compound & case & functional & remark & result \\
\hline
α-cristobalite SiO2(101) with 4.9 NH2 per nm² & band of the twist of NH2 bonded to Hf and Si (mixed with the rock of NH2 bonded to Hf and Si; one mode per cell) at the reacting site after the step N-H* + Hf(NEtMe)4 → N-Hf(NEtMe)3* + HNEtMe, 1.6 nm² cell & GGA-PBEsol & not checked against measurements; one of several forms of this termination; the product may have lower forms; rough, from few k-points & IR intensity per cell summed over both in-plane directions 0.4 km/mol \\
clean Si(111)-2×2 with adatoms & band of the antisymmetric deformation of SiH3 bonded to Si (2 modes per cell) at the reacting site after the step SiH4(g) → SiH3* + H* (at an adatom and the nearest rest atom (bare Si and bare Si)), 1.5 nm² supercell & rev-vdW-DF2 & not checked against measurements; the product may have lower forms & absolute IR intensity A per cell (E-field perpendicular to the surface) 0.0 km/mol \\
(10-10) surface of AlN with one NH$_{2}$ group bonded to each outermost aluminum and one hydrogen atom to each outermost nitrogen & band of the bend of NH bonded to Al and Hf (the higher in wavenumber of 2 such; one mode per cell) at the reacting site after the step N-H* + Hf(NEtMe)4 → N-Hf(NEtMe)3* + HNEtMe, 0.9 nm² supercell & GGA-PBEsol & not checked against measurements; the product may have lower forms; rough, from few k-points & IR intensity per cell summed over both in-plane directions 170 km/mol \\
β-Si$_{3}$N$_{4}$(0001) with 6.0 NH$_{2}$/nm² and 6.0 NH/nm² & band of the antisymmetric Si-N stretch of NH bonded to two Si (one mode per cell) at the reacting site after the step N-H* + SiMe2(NMe2)2 → N-SiMe2(NMe2)* + HNMe2, 1.5 nm² supercell & GGA-PBEsol & not checked against measurements; the product may have lower forms & absolute IR intensity A per cell (E-field perpendicular to the surface) 100 km/mol \\
H-passivated Ge(100)-2×1 surface made up of H–Ge–Ge–H dimers & band of the rock of CH3 bonded to C (mixed with the skeletal bend at N bonded to two C and Hf; skeletal bend at Hf bonded to Ge and three N; the 4th highest in wavenumber of 4 such; 2 modes per cell) at the reacting site after the step Ge-H* + Hf(NEtMe)4 → Ge-Hf(NEtMe)3* + HNEtMe, 1.3 nm² supercell & rev-vdW-DF2 & not checked against measurements; the product may have lower forms & absolute IR intensity A per cell (E-field perpendicular to the surface) 1.2 km/mol \\
hydroxyl-terminated monoclinic HfO$_{2}$(-111) with 2.3 terminal and 2.3 bridged OH per nm² & band of the bend of OH bonded to Hf (the higher in wavenumber of 2 such; one mode per cell) at the reacting site after the step O-H* + HfI4 → O-HfI3* + HI, 1.3 nm² supercell & rev-vdW-DF2 & not checked against measurements; the product may have lower forms & absolute IR intensity A per cell (E-field perpendicular to the surface) 0.8 km/mol \\
clean Si0.75Ge0.25(001)-2×1 & band of the symmetric Si-H stretch of SiH3 bonded to Si (one mode per cell) at the reacting site after the step SiH4(g) → SiH3* + H* (at the two atoms of one dimer (bare Si and bare Si)), 2.4 nm² supercell & rev-vdW-DF2 & not checked against measurements; the product may have lower forms & absolute IR intensity A per cell (E-field perpendicular to the surface) 3.5 km/mol \\
adsorbate-free (0001) surface of the α polymorph of Al$_{2}$O$_{3}$ & band of the rock of CH3 bonded to N (the 2nd highest in wavenumber of 3 such; one mode per cell) at the reacting site after the step SiMe3(NMe2) → SiMe3* + NMe2*, 1.4 nm² supercell & r²SCAN+rVV10 & not checked against measurements; the product may have lower forms & absolute IR intensity A per cell (E-field perpendicular to the surface) 4.0 km/mol \\